H-terminated Si(100)-(2×1) (one H per dimer atom), C atom (in C5H6F3O2; bonded to 2 C and O) of reacted trifluoroacetylacetone (enol) (turned into C5H6F3O2 (with H from the slab, on Si)), at a coverage of 0.85/nm² | r2SCAN ΔSCF on r2SCAN+rVV10 geometries (remark: its lab check passed, but had no case like this; other products may be lower) | core-level C 1s binding energy (from the vacuum level of the adsorbate-free surface, calibrated to one measured line) 291.15 eV
amorphous Ga2O3, O atom (neighbours Ga at 1.82 Å (which has 4 O), Ga at 1.84 Å (4 O), Ga at 2.04 Å (4 O); 2.53 Å from the defect) at an O vacancy holding two H (charge 0; as two H on metals; the missing O was bonded to 3 Ga; nearest metals Ga at 1.8 Å, Ga at 1.8 Å, Ga at 2.5 Å, Ga at 3.1 Å and Ga at 3.5 Å) | r²SCAN (remark: such values missed their lab check; a learned potential made the glass) | quadrupole coupling C_Q of ¹⁷O 5.49 MHz | field-gradient asymmetry η 0.75
a-Al2O3 with an OH site density of 7.2 sites/nm², reaction Mo(cht)(CO)3 → Mo(cht)(CO)2* + CO (Mo(cht)(CO)3 = tricarbonyl(cycloheptatriene)molybdenum) at a full inhibitor layer of ethanol (bound by EtOH + OH* → C2H5O* + H2O; 5.4 per nm²), cell footprint 1.11 nm² | optB88-vdW//r2SCAN+rVV10 (remark: not checked against measurements; from a constrained structure, not a true saddle; one patch of a glass that a learned potential made; the slab has a lower form) | transition-state energy (relative to the separated reactants) 4.56 eV | activation barrier (from the adsorbed state) 5.42 eV | shift of the transition-state energy by the inhibitor (inhibited less uninhibited surface, each at its best site) 4.41 eV
the gas-phase dissociation Mo(C6H6)(CO)3 → Mo(C6H6)(CO)2 + CO | r2SCAN-D4//ωB97X-D3(BJ) (remark: not checked against measurements) | bond dissociation energy at 0 K 2.46 eV
porous organosilicate glass (SiCOH) with two methyl groups to three Si (modelled as Si27C18O45H54), reaction Si-O + HCl → Si-Cl + H-O of one molecule with one Si-O bond, at one 1.64 Å bond picked for a low transition state, with the attacked Si bonded to 3 O and 1 C, and the leaving O to 2 Si at an angle of 133° to the bond | r2SCAN+rVV10 (remark: not checked against measurements; the glass is a bond-switching model) | energy of the molecule beside the bond before it reacts (relative to the free gas and the empty glass) -0.42 eV
the reaction CH3NH* → CH3* + NH* on Ni-terminated δ-Ni2Si(100) (axes b < a < c) | harmonic transition-state theory on optB88-vdW//rev-vdW-DF2 (remark: the same calculation in rev-vdW-DF2 missed its lab check on barriers) | log10 of the forward rate constant in s⁻¹ (200 °C) -3.9 | log10 of the forward rate constant in s⁻¹ (300 °C) -0.8 | log10 of the forward rate constant in s⁻¹ (400 °C) 1.3 | log10 of the backward rate constant in s⁻¹ (300 °C, per site at unit coverages) 1.2
uncharged 180° domain wall in an NbOI2-type monolayer of NbOI2, at +4% strain along the metal-oxygen chain axis with the other axis held, started between two pairs of chains, two walls per 4 cells | r2SCAN+rVV10 (remark: not checked against measurements; the wall may be at a saddle, and functionals differ widely) | wall energy (negative if stripes are preferred) 0.83 meV/Å | wall width (from the steepest gradient between rows) 4.4 Å | peak polar displacement between the walls as a share of the uniform layer's 1
Cu(111) (clean surface), H2O adsorbed on a full inhibitor layer of 3-hexyne (bound by hexyne → C6H9* + ½ H2; 2.7 per nm²), cell footprint 1.48 nm² | optB88-vdW//r2SCAN+rVV10 (remark: r2SCAN+rVV10 missed its lab check on layers' densities and losses) | molecular adsorption energy (negative if bound) -0.36 eV
amorphous InGaZnO4, Zn atom (bonded to 6 O; 3.46 Å from the defect) at an O vacancy (charge 0; the missing O was bonded to 2 In and 2 Ga; nearest metals In at 1.6 Å, Ga at 2.0 Å, Ga at 2.4 Å, In at 2.6 Å and Zn at 2.9 Å) | LAK on r2SCAN geometries (remark: such values missed their lab check; a learned potential made the glass) | quadrupole coupling C_Q of ⁶⁷Zn -12.8 MHz
Ru(0001) (clean surface), tetrakis(dimethylamido)hafnium adsorbed on a full inhibitor layer of butylamine (bound by BuNH2 → C4H10N* + ½ H2; 2.5 per nm²), less one molecule per cell,, cell footprint 1.57 nm² | transition-state theory on rev-vdW-DF2//r2SCAN+rVV10 (remark: not checked against measurements; with estimated vibrations) | Arrhenius activation energy of molecular desorption (250 °C) 1.38 eV | log10 of the rate constant of molecular desorption in s⁻¹ (150 °C) 7.1 | log10 of the rate constant of molecular desorption in s⁻¹ (250 °C) 10.3 | log10 of the rate constant of molecular desorption in s⁻¹ (350 °C) 12.4
W(110) (clean surface), inhibitor layer of trimethoxy(phenyl)silane (bound by SiPh(OMe)3 → SiC9H13O3* + ½ H2), cell footprint 1.48 nm² | optB88-vdW//r2SCAN+rVV10 (remark: r2SCAN+rVV10 missed its lab check on layers' densities and losses; a molecule has in effect broken) | saturation coverage (until sites run out or further molecules gain over 2.0 eV less than the first) 1.3 molecules per nm²
O interstitial at the (2 -3 5)/(-1 0 -1) asymmetric GB (104°) of NiSi (MnP structure), MLFF-screened site, rank 111 out of 156 counting from the most stable, areal solute concentration 0.79 atoms/nm² | r2SCAN + Landauer transport (remark: this method missed its lab check on pure metals' clean boundaries; may depend on the cell's size; may not be converged) | specific resistance added to the clean boundary's 0.19 fΩ m² | specific resistance 2.13 fΩ m² | mean electron reflection probability (incident from the (2 -3 5) grain) 54.4 % | mean electron reflection probability (incident from the (-1 0 -1) grain) 57.8 % | Landauer conductance per area 0.2633 ×10¹⁵ S/m²
a free-standing (210) film of 16 cation layers cut from rock salt (Fm-3m) MgO, 2×1 cell, with 4 H2O taken up on each face per 39 Å² cell | r2SCAN+rVV10 (remark: not checked against measurements) | effective coordination number in cation layer 7 (counted from the surface, mean of both faces) 6.0 | effective coordination number in cation layer 8 (counted from the surface, mean of both faces) 6.0
gaseous MoCp2(NH2)2⁻, doublet, anion of: diamidobis(cyclopentadienyl)molybdenum | ωB97M-V//ωB97X-D3(BJ) (remark: a ground state's spin is unsure) | electronic energy of the quartet relative to the doublet 0.12 eV
hydroxylated monoclinic ZrO2(-111), with 4.5 bridging OH per nm², Cl atom (bonded to Zr of the surface; accepting an H bond from O) of reacted SiHCl3 (split into Cl2HSi (on O and Zr) and Cl (on Zr)), coverage 0.75 per nm² | HSE06 ΔSCF on r2SCAN+rVV10 geometries (remark: its lab check passed, but had no case like this; other products may be lower) | core-level Cl 2p3/2 binding energy (from the vacuum level of the adsorbate-free surface, calibrated to one measured line) 203.10 eV
an isolated pair of neutral Y and In atoms, lowest electronic state found, relative to the separate atoms | scalar-relativistic MP2 (remark: not checked against measurements; less sure, as one determinant describes the pair poorly) | interaction energy (2.2 Å apart) 2.001 eV | interaction energy (2.4 Å apart) 0.287 eV | interaction energy (2.6 Å apart) -0.541 eV